{"compound": "PdNiMg₂Ge₂", "space_group": "Ibam", "method": "r²SCAN", "⟨q_Bader⟩(Mg) [e]": 1.59, "⟨q_Bader⟩(Ni) [e]": -0.40, "⟨q_Bader⟩(Pd) [e]": -0.90, "⟨q_Bader⟩(Ge) [e]": -0.94}
{"compound": "Ni₁₃La₃B₂", "space_group": "P6/mmm", "method": "r²SCAN", "⟨q_Bader⟩(La) [e]": 1.42, "⟨q_Bader⟩(Ni) [e]": -0.27, "⟨q_Bader⟩(B) [e]": -0.36}
{"compound": "NpCaSr₂N₄", "space_group": "Fmm2", "method": "r²SCAN", "⟨q_Bader⟩(Sr) [e]": 1.44, "⟨q_Bader⟩(Ca) [e]": 1.46, "⟨q_Bader⟩(Np) [e]": 2.24, "⟨q_Bader⟩(N) [e]": -1.64}
{"compound": "Ba₂SbTe₅", "space_group": "I4mm", "method": "r2SCAN+rVV10", "⟨q_Bader⟩(Ba) [e]": 1.44, "⟨q_Bader⟩(Sb) [e]": 0.33, "⟨q_Bader⟩(Te) [e]": -0.64}
{"compound": "Cs3K2CuP2", "space_group": "R-3m", "method": "r2SCAN+rVV10", "⟨q_Bader⟩(Cs) [e]": 0.65, "⟨q_Bader⟩(K) [e]": 0.73, "⟨q_Bader⟩(Cu) [e]": -0.13, "⟨q_Bader⟩(P) [e]": -1.64}
{"compound": "InZr₄C₂Sb", "space_group": "P-6m2", "method": "r²SCAN", "⟨q_Bader⟩(Zr) [e]": 1.62, "⟨q_Bader⟩(In) [e]": -0.96, "⟨q_Bader⟩(C) [e]": -2.23, "⟨q_Bader⟩(Sb) [e]": -1.05}
{"compound": "Ru₂TaYb", "space_group": "P4/mmm", "method": "r²SCAN", "⟨q_Bader⟩(Yb) [e]": 1.28, "⟨q_Bader⟩(Ta) [e]": 1.34, "⟨q_Bader⟩(Ru) [e]": -1.31}
{"compound": "Al₂CaBa₂Sb₄", "space_group": "C2/m", "method": "r2SCAN+rVV10", "⟨q_Bader⟩(Ba) [e]": 1.31, "⟨q_Bader⟩(Ca) [e]": 1.41, "⟨q_Bader⟩(Al) [e]": 1.62, "⟨q_Bader⟩(Sb) [e]": -1.82}